Simulation summary

We ran PBEsol on the HfFe6Sn6(10-11) surface (P6/mmm) (8.1 Å thick layer) (remark: not the ground state) and found that its theoretical Eg is 0.0 eV.

We ran HSE06 on the (11-20) surface of CoOsF6 (R-3) (7.8 Å film) and found that its magnetic moment per atom is 0.8 μB/atom.

We ran HSE06 on palladium replacing iridium in Mg3Y3Ir2Al (P31m) (substitution level 1/6) and found that its electronic DOS in a window of about ±0.4 eV centered on the Fermi energy is 0.517 states/eV per atom.

We ran r2SCAN on Hf2ZrN (Cmmm) and found that its electronic DOS in a window of about ±0.2 eV centered on the Fermi energy is 0.420 states/eV per atom and its ⟨vF⟩ is 4.301 10⁵ m/s.

When the CoCu3Al6(11-20) surface (P3m1) (6.1 Å thick layer) is calculated with PBEsol, the WF is 4.6 eV.

We ran r2SCAN on the LaCo2(11-20) surface (P6/mmm) (9.7 Å thick layer) (remark: doubtful) and found that its surface energy per unit area is 1.4 J m-2.

We ran HSE06 on the FePtNi2(100) surface (I-4m2) (5.4 Å thick layer) and found that its WF is 4.4 eV.

When Zr substituting for Ti (next to 6 N) in TiMoCN (P-3m1) (1 in 8) is calculated with PBEsol, the electronic DOS in a window of about ±0.4 eV centered on the Fermi energy is 0.451 states/eV per atom.

When the Co2BiO6(11-20) surface (P-31m) (4.9 Å thick layer) is calculated with LDA, the magnetic moment per atom is 0.3 μB/atom.

We ran PET-MAD-S 1.6 (machine-learned potential) on Lu substituting for Sc in Sc2ZnAl3 (R-3m) (1 in 8) and found that its substitution energy is 0.2 eV.

When silver replacing molybdenum (8-fold site) in Nb3WMo2Co7 (R3m) (substitution level 1/8) is calculated with MACE-MPA-0 (machine-learned potential), the substitution energy is 2.0 eV.

We ran HSE06 on Ge substituting for Nb in TlNbOF4 (C2) (1 in 4) (remark: doubtful: it includes the strain energy of another functional's geometry) and found that its substitution energy is 6.5 eV.

When gallium replacing boron (site 4 of 4) in TiNb3B4 (Pmm2) (substitution level 1/16) is calculated with PBEsol, the substitution energy is 2.2 eV.

When the Pt2Ga2Al(11-20) surface (P-3m1) (12.7 Å thick layer) is calculated with r2SCAN+SOC, the electronic DOS in a window of about ±0.2 eV centered on the Fermi energy is 0.282 states/eV per atom.

When palladium replacing platinum (next to 3 Ca, 3 In, 1 La and 4 Pt) in CaLaPt4In2 (P-6m2) (substitution level 1/16) is calculated with r2SCAN, the electronic DOS in a window of about ±0.4 eV centered on the Fermi energy is 0.410 states/eV per atom.

We ran LDA on a 2D slab of TaNi2Te3 (P2_1/m) (1 layer thick) and found that its electronic DOS in a window of about ±0.2 eV centered on the Fermi energy is 0.475 states/eV per atom.

We ran PET-OMat-S (machine-learned potential) on Fe3Ni5 (Cmmm) and found that its incompressibility is 164 GPa.

We ran HSE12s on the Co3Zn(11-20) surface (P-6m2) (3.8 Å thick layer) (remark: doubtful: the cells may be in different spin or electronic states, so their differences needn't come from the stated change) and found that its WF is 4.1 eV.

We ran PBEsol on calcium replacing vanadium in paramontroseite vanadium dioxide (substitution level 1/8) and found that its substitution energy is -0.7 eV.

We ran SevenNet-0 (machine-learned potential) on germanium replacing silicon in TiRuSi (Pnma) (substitution level 1/8) and found that its substitution energy is 0.6 eV.

We ran r2SCAN on the In2Al2AsSb3(11-20) surface (P3m1) (8.8 Å thick layer) and found that its E_vac − E_VBM is 5.2 eV.

When Al2SiS (I-42d) is calculated with PBEsol, the Debye temperature derived from elastic moduli is 463.5 K.

When the (110) surface of Sc5Sb4S (I4/mmm) (11.4 Å film) is calculated with r2SCAN+SOC, the WF is 4.0 eV.

When the La2Co2Ge2N(010) surface (C2/m) (3.9 Å thick layer) is calculated with PBEsol, the WF is 3.6 eV.

We ran GAM on the BaTaSe3(10-10) surface (P6_3/mmc) (6.1 Å thick layer) and found that its theoretical Eg is 0.0 eV.

We ran r2SCAN+rVV10 on iodine replacing selenium in germanium diselenide (I-42d) (substitution level 1/32) and found that its total spin moment per cell is 1 μB and its maximum local spin moment is 0.114 μB.

We ran BEEF-vdW on La3Ni2Ge2 (Immm) (remark: doubtful: it includes the strain energy of another functional's geometry) and found that its formation enthalpy is -0.7 eV per atom.

When CdHg6ZnSe8 (P-42m) is calculated with r2SCAN, the length of lattice vector a is 6.104 angstrom and the unit cell dimension c is 12.24 angstrom.

When a neutral vacant manganese site in MnAu4Al2 (I4/mmm) (28-atom supercell) is calculated with HSE06 (remark: doubtful), the total spin moment per cell is 4.667 μB.

We ran HSE12s on VGe2O6 (C2/c) and found that its magnetic moment per atom is 0.1 μB/atom.

When a (110) film of RhZn (about 10 Å thick) is calculated with PBEsol, the length of lattice vector a is 2.973 angstrom, the lattice parameter b is 4.204 angstrom, the average nearest-neighbor distance is 2.554 angstrom and the thickness t measured between outermost atomic centres is 8.536 angstrom.

We ran HSE06 on a neutral carbon interstitial defect in CaY3Ag4 (P4/mmm) (32-atom supercell, referenced to the pure elements) (remark: doubtful: it includes the strain energy of another functional's geometry) and found that its defect formation enthalpy ΔHf is 0.9 eV.